DFT results

According to scalar-relativistic r²SCAN, a free pair of neutral tin and gold atoms (lowest electronic state found, spin-unrestricted) has a Nα − Nβ at R = 1 Å of 1, a Nα − Nβ at R = 1.1 Å of 1, a Nα − Nβ at R = 1.2 Å of 3, a Nα − Nβ at R = 1.3 Å of 3, a Nα − Nβ at R = 1.4 Å of 3 and a Nα − Nβ at R = 1.5 Å of 1.
According to scalar-relativistic r²SCAN, a free pair of neutral sodium and barium atoms (lowest electronic state found, spin-unrestricted) (remark: spin-contaminated, so the true ground state's may differ) has a Nα − Nβ at R = 2.8 Å of 1 and a Nα − Nβ at R = 3 Å of 1.
At the scalar-relativistic r²SCAN level, a free pair of neutral lithium and gallium atoms (lowest electronic state found, spin-unrestricted) shows a Nα − Nβ at R = 2.2 Å of 2.
At the scalar-relativistic CCSD(T) level, an isolated pair of neutral Nb and Cs atoms (lowest electronic state found, spin-unrestricted) (remark: less sure, as one determinant describes the pair poorly; unlike r2SCAN's) shows a Nα − Nβ at R = 2.2 Å of 4, a Nα − Nβ at R = 2.4 Å of 4 and a Nα − Nβ at R = 2.8 Å of 4.
According to scalar-relativistic r²SCAN, an isolated pair of neutral Co and Cd atoms (lowest electronic state found, spin-unrestricted) has a Nα − Nβ at R = 0.3 Å of 1, a Nα − Nβ at R = 0.35 Å of 1, a Nα − Nβ at R = 0.4 Å of 1, a Nα − Nβ at R = 0.45 Å of 3, a Nα − Nβ at R = 0.5 Å of 1 and a Nα − Nβ at R = 0.6 Å of 1.
At the scalar-relativistic MP2 level, a free pair of neutral nickel and technetium atoms (lowest electronic state found, spin-unrestricted) (remark: unlike r2SCAN's) shows a Nα − Nβ at R = 0.6 Å of 1.
At the scalar-relativistic r²SCAN level, a free pair of neutral technetium and hafnium atoms (lowest electronic state found, spin-unrestricted) shows a Nα − Nβ at R = 0.35 Å of 1, a Nα − Nβ at R = 0.4 Å of 3, a Nα − Nβ at R = 0.45 Å of 1, a Nα − Nβ at R = 0.5 Å of 1, a Nα − Nβ at R = 0.6 Å of 1 and a Nα − Nβ at R = 0.7 Å of 1.
At the scalar-relativistic r²SCAN level, a free pair of neutral sulfur and lutetium atoms (lowest electronic state found, spin-unrestricted) shows a Nα − Nβ at R = 0.25 Å of 3, a Nα − Nβ at R = 0.3 Å of 1, a Nα − Nβ at R = 0.35 Å of 1, a Nα − Nβ at R = 0.4 Å of 1, a Nα − Nβ at R = 0.45 Å of 1 and a Nα − Nβ at R = 0.5 Å of 1.